First-principles data

RPBE run on YAl₃ (P6₃/mmc, no. 194), Al–Y vacancy pair (remark: the same calculation in r2SCAN missed its lab check on diffusion in compounds) finished: defect formation energy (effective), E_f^eff, for the on-stoichiometry crystal at 300 °C = 2.97 eV
HSE06 on r2SCAN geometries run on amorphous InGaZnO₄ with a low mass density of 5.53 g cm⁻³, O atom (neighbours Ga at 1.86 Å (which has 4 O), Zn at 1.98 Å (2 O), Zn at 2.01 Å (5 O), In at 2.30 Å (5 O); 3.09 Å from the defect) at an O vacancy (charge +1; the missing O was bonded to 2 In, 1 Ga and 1 Zn; nearest metals Zn at 1.7 Å, Ga at 1.9 Å, In at 2.3 Å, In at 2.7 Å and Zn at 3.8 Å) (remark: not checked against measurements; a learned potential made the glass; this form is never the stable one in HSE06) finished: A_iso(¹⁷O) = -38.5 MHz, ¹⁷O hyperfine principal value (smallest in magnitude) = -27.3 MHz, principal ¹⁷O hyperfine coupling constant of intermediate magnitude = -27.5 MHz, ¹⁷O HFC tensor principal value of greatest magnitude = -60.8 MHz
DFT-PBEsol run on polar orthorhombic (Pca21) HfO2 with Gd on 6.25% of the cation sites and compensating vacancies on 1.56% of the O sites, stress-free, one quasi-random Hf30Gd2O63 cell, single domain, axis 1 the long one and 3 along the polarization as counted from fluorite (remark: not checked against measurements) finished: stress-form piezoelectric constant (e33) = -1.33 C/m², stress-form piezoelectric constant (e31) = -1.36 C/m², stress-form piezoelectric constant (e32) = -1.38 C/m², stress-form piezoelectric constant (e15) = -0.20 C/m², stress-form piezoelectric constant (e24) = 0.64 C/m²
HSE06 on r2SCAN+rVV10 geometries run on rock-salt MgO with 2 Be for Mg in 16 formula units, one quasi-random cell, (111) film clamped to the lattice of NbN, space group P1 (remark: not checked against measurements) finished: computed E_gap = 5.38 eV
r2SCAN+rVV10 run on one Al adatom on a bare (010)-oriented NiSi surface (Pnma cell with its shortest axis along b) (remark: the thin slab distorts; the surface is metastable, as it has a lower form) finished: shortest distance to an Ni atom at the most stable adsorption site = 2.40 Å, perpendicular height over the clean surface's highest atom, in the most favorable site = 0.92 Å, atoms-in-molecules (AIM) charge at the lowest-energy site = 1.55 e, absolute Hirshfeld spin moment of the adatom at its most stable site = 0.00 μB
DFT-r2SCAN run on interstitial O₂ molecule in 3:1:2 amorphous In-Ga-Zn oxide (ratio In:Ga:Zn), at a site beside a void where it rests at charge 0 as a triplet O2 molecule, with O bonded to no metal, and O bonded to no metal (remark: a learned potential made the glass; not checked against measurements, and a related check on crystals missed; one site in one model) finished: transition level ε(0/−1) measured down from the CBM = 0.09 eV
B2GP-PLYP-D3(BJ)//ωB97X-D3(BJ) run on electron-impact dissociative attachment of SiFClBr gas forming SiFCl and Br⁻ (remark: not checked against measurements) finished: thermodynamic threshold energy at 0 K = -1.17 eV
rev-vdW-DF2//r2SCAN+rVV10 run on bare Cu(111), reaction AlMe2(OiPr) → C5H12AlO* + H* (by C-H scission; AlMe2(OiPr) = isopropoxodimethylaluminium), 0.88 nm² cell (remark: r2SCAN+rVV10 missed its lab check on barriers) finished: reaction barrier from the adsorbed state = 0.79 eV, apparent barrier (transition state vs. separated reactants) = -0.35 eV